| formula | symmetry | case | method | remark | result |
|---|---|---|---|---|---|
| SnPtO4 | Cmmm | - | DFT (PBEsol) | - | frequency of the lowest Γ-point optical mode (negative values denote imaginary frequencies) -91.91 cm^-1 |
| PbMgLa2O5 | Immm | - | DFT (PBEsol) | - | frequency of the lowest Γ-point optical mode (negative values denote imaginary frequencies) -110.6 cm^-1 |
| NiO | Fm-3m | +1.6% (001) biaxial strain | rigid-ion Morse (force field) | not the ground state | frequency of the lowest Γ-point optical mode (negative values denote imaginary frequencies) 298.3 cm^-1 |
| Mn6PtPd | Fm-3m | - | PET-OMat-S (machine-learned potential) | - | frequency of the lowest Γ-point optical mode (negative values denote imaginary frequencies) -55.32 cm^-1 |
| LiBa2AgP2 | P-6m2 | - | AM05 | - | frequency of the lowest Γ-point optical mode (negative values denote imaginary frequencies) 66.16 cm^-1 |
| Ga2Se2Te | R3m | - | rVV10 | - | frequency of the lowest Γ-point optical mode (negative values denote imaginary frequencies) -70.77 cm^-1 |
| V8Al | Immm | - | SevenNet-0 (machine-learned potential) | - | frequency of the lowest Γ-point optical mode (negative values denote imaginary frequencies) 69.01 cm^-1 |
| BaLi2SiS3Se | P1 | - | MACE-MPA-0 (machine-learned potential) | - | frequency of the lowest Γ-point optical mode (negative values denote imaginary frequencies) 73.85 cm^-1 |
| Li7Ni2 | P-31m | - | DFT-LDA | - | frequency of the lowest Γ-point optical mode (negative values denote imaginary frequencies) 65.27 cm^-1 |
| Ta5Mn3 | P4/mmm | - | MACE-MPA-0 (machine-learned potential) | - | frequency of the lowest Γ-point optical mode (negative values denote imaginary frequencies) 59.24 cm^-1 |
| Co2NiCu3 | P3m1 | - | MACE-MPA-0 (machine-learned potential) | - | frequency of the lowest Γ-point optical mode (negative values denote imaginary frequencies) 56.60 cm^-1 |
| Ni4Ag3 | I4/mmm | - | r2SCAN meta-GGA | - | frequency of the lowest Γ-point optical mode (negative values denote imaginary frequencies) 60.43 cm^-1 |
| CAl4I6O | R3m | - | rVV10 | - | frequency of the lowest Γ-point optical mode (negative values denote imaginary frequencies) -91.63 cm^-1 |
| Ba4AsI5 | Immm | - | MACE-MPA-0 (machine-learned potential) | - | frequency of the lowest Γ-point optical mode (negative values denote imaginary frequencies) 15.89 cm^-1 |
| C12H4Br4O2 | P21/c | at 4 GPa | HSE06+D3(BJ) | - | frequency of the lowest Γ-point optical mode (negative values denote imaginary frequencies) 47.33 cm^-1 |
| Sr2ZnO2I2 | C2/m | - | MACE-MPA-0 (machine-learned potential) | - | frequency of the lowest Γ-point optical mode (negative values denote imaginary frequencies) 52.30 cm^-1 |
| Al5CoPd3Pt | Pmm2 | - | MACE-MPA-0 (machine-learned potential) | - | frequency of the lowest Γ-point optical mode (negative values denote imaginary frequencies) 50.45 cm^-1 |
| Ba8LaYN10 | P4 | - | MACE-MPA-0 (machine-learned potential) | - | frequency of the lowest Γ-point optical mode (negative values denote imaginary frequencies) 49.64 cm^-1 |
| CuPtNi2Al2 | Amm2 | - | DFT (PBEsol) | - | frequency of the lowest Γ-point optical mode (negative values denote imaginary frequencies) 117.8 cm^-1 |
| CsAcS2 | P63/mmc | - | DFT (PBEsol) | - | frequency of the lowest Γ-point optical mode (negative values denote imaginary frequencies) 29.02 cm^-1 |
| Cu5Al6 | Immm | - | DFT (PBEsol) | - | frequency of the lowest Γ-point optical mode (negative values denote imaginary frequencies) 59.01 cm^-1 |
| Ca2OPo | P4/nmm | - | DFT (PBEsol) | - | frequency of the lowest Γ-point optical mode (negative values denote imaginary frequencies) 44.53 cm^-1; average high-frequency dielectric constant 6.728; polarization-averaged long-wavelength refractive index 2.594 |
| C10H18Br2N4S2Sn | P-1 | pressure: 0.5 GPa | rVV10 | - | frequency of the lowest Γ-point optical mode (negative values denote imaginary frequencies) 38.66 cm^-1 |
| Cd2Hg5S7 | R3m | - | PET-OMat-S (machine-learned potential) | - | frequency of the lowest Γ-point optical mode (negative values denote imaginary frequencies) 17.41 cm^-1 |
| FeRhNi4 | Amm2 | - | PET-OMat-S (machine-learned potential) | - | frequency of the lowest Γ-point optical mode (negative values denote imaginary frequencies) 144.6 cm^-1 |
| TaRu3O8 | R-3 | - | SevenNet-0 (machine-learned potential) | - | frequency of the lowest Γ-point optical mode (negative values denote imaginary frequencies) 49.25 cm^-1 |
| WRu2Ni | P4/mmm | - | MACE-MPA-0 (machine-learned potential) | - | frequency of the lowest Γ-point optical mode (negative values denote imaginary frequencies) 117.9 cm^-1 |
| TiNb11 | Cmmm | - | DFT (PBEsol) | - | frequency of the lowest Γ-point optical mode (negative values denote imaginary frequencies) 100.9 cm^-1 |
| Cd4BeS5 | R3m | - | PET-MAD-S 1.6 (machine-learned potential) | - | frequency of the lowest Γ-point optical mode (negative values denote imaginary frequencies) 29.24 cm^-1 |
| C9H7As3 | P-1 | pressure: 2 GPa | r2SCAN+D3(BJ) | - | frequency of the lowest Γ-point optical mode (negative values denote imaginary frequencies) 33.85 cm^-1 |
| Li2RhGa | F-43m | - | r2SCAN meta-GGA | - | frequency of the lowest Γ-point optical mode (negative values denote imaginary frequencies) 174.6 cm^-1 |
| TiCu2Zn | P4/mmm | - | DFT (PBEsol) | - | frequency of the lowest Γ-point optical mode (negative values denote imaginary frequencies) 140.6 cm^-1 |